Computed values

Within DFT (r2SCAN), the (001) surface plane of Mn2FeAg3 (P4/nmm, tetragonal) is found to have a γ_surf of 0.96 J/m^2.
Within DFT (r2SCAN), the (11-22) surface plane of LaGa2 (P6/mmm, hexagonal) is found to have a γ_surf of 1.12 J/m^2.
Within r2SCAN+rVV10, the (11-20) surface plane of HgIn4P4S (R3m, rhombohedral) is found to have a γ_surf of 0.75 J/m^2.
The (101) surface plane of Na2ZnSn4Ge (I-42d, tetragonal) was studied in DFT (r2SCAN) (remark: perhaps lowered by a distortion), where its γ_surf equals 0.60 J/m^2.
The (12-1) surface plane of TiPoO4 (C2/c, monoclinic) was studied in DFT (r2SCAN), where its γ_surf equals 0.71 J/m^2.
The (102) surface plane of Co2Al9 (P2_1/c, monoclinic) (treated as non-magnetic) was studied in DFT (r2SCAN), where its γ_surf equals 1.54 J/m^2.
Within DFT (r2SCAN), the (120) surface of MgSnN2 (Pna21) is found to have a γ_surf of 1.75 J/m^2.
The (010) surface plane of PtZn4 (Cmcm, orthorhombic) was studied in DFT (r2SCAN), where its γ_surf equals 1.20 J/m^2.
Within DFT (r2SCAN), the (110) surface of Ni6SiO8 (Fm-3m) is found to have a γ_surf of 1.67 J/m^2.
Within DFT (r2SCAN), the (100) surface plane of Tl2CdSiTe4 (I-42m, tetragonal) is found to have a γ_surf of 0.18 J/m^2.
Within DFT (r2SCAN), the (112) surface plane of TiSnO4 (I-4m2, tetragonal) is found to have a γ_surf of 1.23 J/m^2.
The (010) surface plane of Cs2Rb8Cr11Te16 (P1, triclinic) was studied in DFT (r2SCAN) (remark: may be polar), where its γ_surf equals 0.21 J/m^2.